Computed values

| Formula | Symmetry | System | Functional | Remark | Result |
|---|---|---|---|---|---|
| SiMe3(OMe) adsorbed on β-Si3N4(0001) with 6.0 NH2 and 6.0 NH per nm² | - | coverage 0.67 per nm², intact | RPA@PBEsol//r2SCAN+rVV10 | not checked against measurements | adsorption energy (negative if bound) -0.33 eV |
| Si<sub>2</sub>Cl<sub>6</sub>(ads) → SiCl<sub>2</sub>SiCl<sub>3</sub>(ads) + Cl(ads) on Si-terminated IrSi(011) (axes b < a < c) | - | - | optB88-vdW//rev-vdW-DF2 | not checked against measurements | reaction energy (each species adsorbed separately) -1.63 eV |
| gaseous PCl(NEt2) | - | name: chloro(diethylamido)phosphorus | ωB97M-V//ωB97X-D3(BJ) | not checked against measurements | adiabatic ionization energy 6.36 eV |
| conversion of adsorbed Ti(NH)Cl<sub>2</sub> and adsorbed hydrogen into adsorbed Ti(NH)Cl and adsorbed HCl on N/Ti-terminated TiN(100) | - | - | RPBE//rev-vdW-DF2 | the path may rise further; a much lower path may exist; only an estimate, as no saddle converged; a reactant or product has no intact minimum | activation barrier from the separately adsorbed reactants 2.70 eV |
| Cl at the Σ13 (510)[001] symmetric tilt grain boundary in fcc Cu | - | one solute atom per 0.98 nm² | RPBE | only its sign in r2SCAN was checked against measurements | Rice-Wang change in the work of separation per solute atom (negative if embrittling) (solute left where the cleavage finds it) -2.59 eV |
| amorphous SiO<sub>2</sub> functionalized with Si-CH<sub>3</sub> at 4.1 groups per nm² | - | etch step (*O)3Si(CH3) + HF(g) + H2O(g) → (*O)2SiF(CH3) + *OH + H2O(g) (HF breaking the Si-O back bond, with H2O as the proton's relay), Si site, reactant r(Si-O) = 1.62, 1.64, 1.67 Å and r(Si-C) = 1.85 Å, rupture of the 1.62 Å bond, A<sub>cell</sub> = 1.45 nm² | RPBE//r2SCAN+rVV10 | not checked against measurements; a better way to the gas may need less; may include the release of crowding strain; one patch of a glass that a learned potential made; one site of one small amorphous model | desorption energy of the gaseous product 0.08 eV |
| strontium-doped Hf<sub>0.5</sub>Zr<sub>0.5</sub>O<sub>2</sub>, monoclinic P21/c polymorph, 6.25% cation-site substitution, 3.12% of O sites vacant as compensation | - | zero stress, one Hf<sub>15</sub>Zr<sub>15</sub>Sr<sub>2</sub>O<sub>62</sub> special quasirandom structure (SQS) | PBEsol | - | mean static permittivity (at fixed strain) 19.5; lowest principal static permittivity (at fixed strain) 16.3; middle principal static permittivity (at fixed strain) 20.7; highest principal static permittivity (at fixed strain) 21.5 |
| O-vacancy defect near the interface between HfSiO<sub>4</sub> and Si(001) | - | 5.7 Å into amorphous HfSiO<sub>4</sub> from interface 2, the lower (001) face of Si against HfSiO<sub>4</sub>, site bonded to 2 Si | r2SCAN | one site in one model; shallow levels aren't counted | stable charge across the gap of Si 0.00 e |
| tetragonal W<sub>5</sub>Si<sub>3</sub> | I4/mcm | interstitial silicon, Si-Si dumbbell on the Si site, approximately along ⟨001⟩ | r2SCAN + dilute-defect thermodynamics with r2SCAN vibrations | not checked against measurements | log10 of the equilibrium concentration per lattice site at 400 °C (stoichiometric crystal) -37.7; log10 of the equilibrium concentration per lattice site at 400 °C (0.2 at.% excess Si) -33.8; log10 of the equilibrium concentration per lattice site at 400 °C (0.2 at.% excess W) -39.1 |
| Ru(Me-amd)(CO) adsorbed on Ru(0001) precovered with 9.8 O per nm² | - | 1.02 nm² cell, Me-amd: N,N'-dimethylacetamidinate | rev-vdW-DF2 | this method missed its lab check on clean surfaces | formation energy (against Ru(s), CH4(g), NH3(g), H2O(g) and H2(g)) 6.03 eV |
| ferroelectric NbLiO<sub>3</sub> | - | zirconium on the lithium site | r2SCAN with HSE06 band edges | a further charge may be stable | highest stable charge 3 e; lowest stable charge 2 e |
| surface-fluorinated monoclinic ZrO<sub>2</sub>(-111) (F coverage: 18.0 atoms/nm²) | - | ligand transfer F* + GeCl4 → Cl* + GeFCl3, which hands Cl to a top Zr atom (originally bonded to 5 F and 3 O), lateral cell area of 1.33 nm² | RPBE//r2SCAN+rVV10 | not checked against measurements; the starting site has a lower form; the surface is metastable, as it has a lower form | adsorption energy before reaction (negative if bound) 0.35 eV; reaction energy (from the separated reactants to the separated products) 0.65 eV; reaction energy (from the separated reactants to the adsorbed products, before desorption) 2.00 eV; desorption energy of the gaseous product -1.36 eV |